First-principles data

Crystal & Space group & Functional & Remark & net spin moment [μ_B/atom] \\
\hline
orthorhombic Mn1 Nb3 & Immm, No. 71 & r2SCAN meta-GGA & - & 0.0 \\
monoclinic Ag2 Cu1 Hf1 & P2_1/m, No. 11 & r2SCAN meta-GGA & the magnetic order is undecided & 0.0 \\
TbTm4OsTe4 & Cm & r2SCAN+rVV10 & 4f moments left out; the magnetic order is undecided & 0.1 \\
monoclinic ordered ZnSe0.875S0.125 & C2, No. 5 & HSE06 hybrid DFT & - & 0.0 \\
AlWO4 & C2/m & r2SCAN+U & - & 0.0 \\
MoGe3P5 & P-1 & r2SCAN meta-GGA & - & 0.0 \\
KNaTiF6 & P63mc & r2SCAN meta-GGA & - & 0.0 \\
tetragonal Mn1 Ni2 & I4/mmm, No. 139 & r2SCAN meta-GGA & - & 0.0 \\
orthorhombic Cu1 Ga1 O6 Sc2 & Ibca, No. 73 & r2SCAN+U & - & 0.0 \\
rhombohedral Pt1 Se1 & R-3m, No. 166 & DFT-LDA & - & 0.0 \\
orthorhombic potassium monoferrite & Pna2_1, No. 33 & HSE06 hybrid DFT & - & 0.0 \\
orthorhombic Ac2 Fe3 Si4 & Cmcm, No. 63 & r2SCAN meta-GGA & - & 0.0 \\
tetragonal Cr2 Rb2 Se4 Zn1 & P4_2/nnm, No. 134 & r2SCAN+rVV10 & - & 0.9 \\
rhombohedral strontium digermanide & R-3m, No. 166 & r2SCAN meta-GGA & - & 0.0 \\
orthorhombic F6 Sc1 Y1 & Pmc2_1, No. 26 & r2SCAN meta-GGA & - & 0.0 \\
rhombohedral Mn2 O6 U1 Zn1 & R3, No. 146 & r2SCAN+U+rVV10 & - & 0.0 \\
triclinic Co1 Ge1 S4 & P1, No. 1 & r2SCAN+rVV10 & the magnetic order is undecided & 0.1 \\
trigonal Na1 Sc1 Te2 & P-3m1, No. 164 & r2SCAN meta-GGA & - & 0.0 \\
trigonal B1 Mo3 N5 & P-3, No. 147 & r2SCAN meta-GGA & - & 0.0 \\
monoclinic Fe1 La1 O5 Sn1 & C2/c, No. 15 & r2SCAN+U+rVV10 & - & 0.0 \\
trigonal Al2 As2 Sn1 & P3m1, No. 156 & r2SCAN+rVV10 & - & 0.0 \\
anatase (titanium(IV) oxide) & - & r2SCAN+U & - & 0.0 \\
orthorhombic Hf1 O3 Zn1 & Imma, No. 74 & r2SCAN meta-GGA & - & 0.0 \\
orthorhombic Mo2 N5 Th1 & Pmmn, No. 59 & r2SCAN meta-GGA & - & 0.0 \\